Calculated properties

## Ge4Si4B9As8N9 [P3m1], neutral N vacancy
r2SCAN results
change of the net moment by a vacancy: 0.00 μB